DFT results

r2SCAN run on K2Ba5Sb4 (P-42m) finished: volume = 51 Å³ per atom
HSE06 run on Rb2KBF6 (#225) finished: volume = 15 Å³ per atom